DFT results

| Compound | Space group | System | Method | Remark | Result |
|---|---|---|---|---|---|
| clean (110) surface of molybdenum | - | band of the antisymmetric Mo-O stretch of O bonded to three Mo (the lower in wavenumber of 2 such; one mode per cell) at the reacting site after the step OMe* → O* + CH3* (earlier: OMe is adsorbed alone), A_cell = 1.1 nm² | rev-vdW-DF2 | not checked against measurements; the product may have lower forms | out-of-plane IR intensity per cell 0.1 km/mol |
| rock salt-type AlN:Li,Ta (8.33% Li, 8.33% Ta, relative to all cations) | - | 0 GPa, Al40Li4Ta4N48 quasirandom supercell, single configuration | DFT-LDA | the same calculation in r2SCAN+rVV10 missed its lab check | relative energy (wurtzite phase = 0) 2.3 meV per formula unit |
| amorphous-phase Ga2O3 | - | Ga atom (bonded to 5 O; 3.06 Å from the defect) at interstitial H (charge -1; as a hydroxyl; nearest metals Ga at 2.5 Å, Ga at 2.6 Å, Ga at 3.1 Å, Ga at 3.1 Å and Ga at 3.2 Å) | r2SCAN meta-GGA | not checked against measurements; a learned potential made the glass; metals trap two of the electrons; includes a lasting rearrangement of the glass; without the cell's charged background, about 0.2 eV higher per unit of positive charge; with the core hole its sign may differ | ΔEB(Ga 1s, initial state) with respect to the pristine-film Ga average 0.16 eV; initial-state gallium 1s core-electron binding energy minus that of the same atom without the defect -0.10 eV |
| the gas-phase protolysis Ir(NH2)F5 + NH3 → Ir(NH2)2F4 + HF | - | - | PBE0-D3(BJ)//ωB97X-D3(BJ) | the same calculation in ωB97M-V missed its lab check on transition metals' reaction enthalpies; strong spin-orbit coupling is left out | enthalpy change from reactants to products at 298 K -75.0 kJ mol⁻¹ |
| reaction of Si(NHSiH3)2(NH2)-NHSiH3 (Si3N4 cluster model) with two HF in water to break the Si–N bond | - | 3 more waters included explicitly, 1 mol dm⁻³ etchant with its components already associated, proceeds associatively | r2SCAN-D4/SMD//B3LYP-D4 | this method missed its lab check | ΔG of the product complex vs. separated reactants (25 °C) -96.3 kJ mol⁻¹ |
| 4H-silicon carbide | P6_3mc, #186 | complex of a Ti-for-Si substitution and a H interstitial defect (Ti_{Si}–H_{i}), 4H polytype, charge 0, spin 1/2, on the quasi-cubic site of Si, about Cs symmetry, nucleus: Ti with 1 H at 1.78 Å and 5 C at 1.98 to 2.55 Å, part of the defect and with the most spin | DD-PBE0 on HSE06 geometries | transition-metal guests' couplings missed their lab check; this charge is never the stable one; the orbital term is left out, and may be large | ⁴⁷Ti anisotropic hyperfine coupling b (A∥ = a + 2b) 11.9 MHz |
| OH-terminated SiO2(101) (α-cristobalite, single silanols, 4.9 OH nm⁻²) | - | etch step (*O)HfF3 + H2O(g) → *OH + HfF3(OH)(g) (H2O breaking the last Hf-O back bond; once the site has reacted with 2 HF; Hf in place of the reacting Si atom; the site also has a dative bond to *OH), 1.63 nm² slab model | r2SCAN+rVV10 | the reference surface relaxed to a lower form; the saddle covers only part of the step; so low a frequency is only rough | lower bound for the imaginary wavenumber at the transition state 151 cm^-1 |
| aqueous cleavage of the Si-Si bond of Si(OH)-Si at a corner of a ten-atom cage cut from silicon and capped with H, as on a (111) face (a cluster model of silicon) by water (helped by NH3) | - | microsolvated by 3 additional H2O, c(etchant) = 1 mol/L, direct path without an adduct | B3LYP-D4/C-PCM | this method missed its lab check | ΔG(lower → upper point) at T = 25 °C using the barrier-determining pair from ωB97M-V 76.9 kJ mol⁻¹ |
| titanium (Ti) | P6_3/mmc, #194 | Ti-site Ag at the energy barrier top for 1/3[-12-10] shear on (10-10) | r2SCAN meta-GGA | not checked against measurements; this method probably overstates the magnetism | segregation energy at the site closest to the fault plane (negative = bound) -0.080 eV; minimum segregation energy among sites near the fault, negative if attractive -0.243 eV |
| outward H diffusion at Mo3Si(110) (Si-terminated) | - | 10.3 hydrogen atoms per square nanometre adsorbed (7 per cell), the most weakly bound one diffusing from its most stable site between 2.15 and 4.3 Å deep to its most stable site up to 2.15 Å deep, the others staying on the surface, tunnelling not included | RPBE + harmonic transition-state theory on rescaled rev-vdW-DF2 geometries and vibrations | not checked against measurements | log10 k (k in s⁻¹) at 200 °C 10.0; log10 k (k in s⁻¹) at 300 °C 10.6; log10 k (k in s⁻¹) at 400 °C 11.0 |
| previously adsorbate-free (110) face of rutile-structure GeO2 in which 2 fluorine atoms take the place of each of 5.6 oxygen atoms per nm² | - | reaction O(surface) + 2 HF(g) → 2 F(surface) + H2O(g), A = 1.07 nm² per surface cell | RPBE//r2SCAN+rVV10 | not checked against measurements; sensitive to the slab's thickness | mean energy of reaction for building up this coverage from zero -0.58 eV; mean ΔE_rxn from 3.7 nm⁻² up to this coverage -0.21 eV |
| InGaZnO4 (space group R3m) doped with 1.4×10²¹ cm⁻³ Br on 2.78% of the O sites | - | crystal with Ga and Zn in separate layers, periodic array of neutral dopants, site beside 1 Ga and 3 Zn, at the undoped r2SCAN lattice, site symmetry m | r2SCAN meta-GGA | not checked against measurements | ⟨Δa/a⟩ expected on full cell relaxation 0.874 %; c-axis lattice strain upon cell relaxation 1.709 %; strain normal to the c axis if the cell were allowed to relax 0.456 %; solute lattice expansion coefficient (linear strain per solute number density) 6.41 Å3; theoretical strain-induced band-gap shift (dopant lattice strain only) -0.122 eV |